Computed values

Crystal  Space group  System  Theory  E_vac − E_F [eV]
La2AuZnSi2  P-6m2  (11-20) facet, slab thickness = 8.5 Å  r2SCAN+SOC  3.56